Calculated properties

- bare Pt(111), full inhibitor layer of aniline (bound by aniline → aniline*), 1.67 nm² cell, 1.8 molecules per nm²: optB88-vdW//r²SCAN+rVV10 (remark: r2SCAN+rVV10 missed its lab check on layers' densities and losses) mean ΔEr per molecule -1.71 eV, reaction energy for re-adsorption of the most weakly bound molecule -1.24 eV
- clean Mo(110), full inhibitor layer of butylphosphonic acid (bound by BuPO3H2 → PC4H10O3* + ½ H2), 1.54 nm² supercell, coverage of 5.9 molecules/nm²: r²SCAN+rVV10 (remark: this method missed its lab check on layers' densities and losses) mean ΔEr per molecule -2.82 eV, reaction energy for re-adsorption of the most weakly bound molecule -1.54 eV
- clean Cu(111), full inhibitor layer of (dimethylamino)trimethylsilane (bound by SiMe3(NMe2) → SiC5H14N* + ½ H2), 1.48 nm² supercell, coverage of 2.7 molecules/nm²: RPBE//r²SCAN+rVV10 (remark: r2SCAN+rVV10 missed its lab check on layers' densities and losses; the full layer is unfavourable at 200 °C and 100 Pa; the full layer's count is a toss-up; this layer may not form) mean ΔEr per molecule 1.94 eV, reaction energy for re-adsorption of the most weakly bound molecule 2.19 eV
- amorphous HfO2 film surface with an areal OH density of 6.7/nm², full inhibitor layer of pentanenitrile (bound by BuCN + H* → C5H10N*), 1.19 nm² supercell, coverage of 3.3 molecules/nm²: optB88-vdW//r²SCAN+rVV10 (remark: r2SCAN+rVV10 missed its lab check on layers' densities and losses; one patch of a glass that a learned potential made; this layer may not form) mean ΔEr per molecule -1.37 eV, reaction energy for re-adsorption of the most weakly bound molecule -1.39 eV
- W(110) with a (2×1) overlayer of 0.5 ML O in threefold hollow sites, full inhibitor layer of (dimethylamino)trimethylsilane (bound by SiMe3(NMe2) → SiC3H9* + C2H6N*), 1.70 nm² supercell, coverage of 1.2 molecules/nm²: r²SCAN+rVV10 (remark: this method missed its lab check on layers' densities and losses; sensitive to the site) mean ΔEr per molecule -1.83 eV, reaction energy for re-adsorption of the most weakly bound molecule -1.70 eV
- clean Co(0001), full inhibitor layer of ethanol (bound by EtOH → C2H5O* + ½ H2), 1.47 nm² supercell, coverage of 5.4 molecules/nm²: optB88-vdW//r²SCAN+rVV10 (remark: r2SCAN+rVV10 missed its lab check on layers' densities and losses) mean ΔEr per molecule -0.83 eV, reaction energy for re-adsorption of the most weakly bound molecule -0.66 eV
- bare Ru(0001), full inhibitor layer of trimethylamine (bound by NMe3 → C3H8N* + ½ H2), 1.57 nm² cell, 3.2 molecules per nm²: r²SCAN+rVV10 (remark: this method missed its lab check on layers' densities and losses) mean ΔEr per molecule -0.95 eV, reaction energy for re-adsorption of the most weakly bound molecule -0.52 eV
- amorphous SiO2 film surface with an areal OH density of 4.1/nm², full inhibitor layer of (dimethylamino)dimethyl(3,3,3-trifluoropropyl)silane (bound by SiMe2(C2H4CF3)(NMe2) + H* → SiC5H10F3* + C2H7N), 1.45 nm² supercell, coverage of 2.1 molecules/nm²: optB88-vdW//r²SCAN+rVV10 (remark: r2SCAN+rVV10 missed its lab check on layers' densities and losses; one patch of a glass that a learned potential made; the slab has a lower form) mean ΔEr per molecule -1.29 eV, reaction energy for re-adsorption of the most weakly bound molecule -1.40 eV